According to BLYP, the strontium iron rhenium oxide (100) surface (I4/m) (11.0 Å film) (remark: doubtful: it includes the strain energy of another functional's geometry) has a γ_surf of 0.91 J m⁻².
At the PBEsol level, the intermetallic SmCu2Sn2 (100) surface (P4/nmm) (6.6 Å film) shows a γ_surf of 1.04 J m⁻².
According to PBEsol, a (001)-oriented surface of magnesium ruthenium oxide (MgRuO4) (P21/c) (7.5 Å film) has a γ_surf of 1.18 J m⁻².
At the HSE06 level, the ordered CdS0.8Se0.2 (100) surface (I-4) (9.3 Å film) shows a γ_surf of 0.75 J m⁻².